Calculated properties

1. Ti₅NbC₂N₄ (P3m1), neutral missing titanium atom (VTi) (site 5 of 5), 48-site supercell, all Δμ = 0 relative to the elemental phases: PET-OMAD-S (machine-learned potential) ΔEf 6.30 eV
2. Ga₃AlP₂Sb₂ (R3m): SOGGA electronic DOS in a window of about ±0.4 eV centered on the Fermi energy 0.061 states/eV per atom
3. MnTa₂S₄Se₂ (P3m1), zirconium-on-tantalum substitution (ZrTa) (site 1 of 2), substitution level 1/8: SevenNet-0 (machine-learned potential) (remark: not the ground state; doubtful: it includes the strain energy of another functional's geometry) ΔE_sub -0.74 eV
4. In₇AlP₂Sb₆ (Pm), titanium-on-indium substitution (TiIn) (site 3 of 7), substitution level 1/14: r2SCAN meta-GGA net spin magnetization integrated over the cell 0.929 μB, largest atomic spin magnetic moment 0.857 μB
5. Pd₆Au₅Ag (P2/m), (001) facet, t_film = 6.9 Å: r2SCAN meta-GGA electron work function 5.33 eV
6. Sc₅IrIn₄ (P4/mmm), (110) facet, t_film = 6.7 Å: DFT (PBEsol) surface energy γ 1.23 J m⁻²
7. Pb2SnSTe2 (P-3m1), Se substituting for S, 1 in 4: r2SCAN meta-GGA a-axis lattice constant 4.464 Å, lattice parameter c 10.93 Å, average bond length at the dopant site (6 nearest neighbors) 3.090 Å, change in average atomic volume 0.852 %
8. MgGa₂HfO₆ (R3): r2SCAN-L (remark: doubtful) harmonic mean of the directional hole effective masses 2.384 m0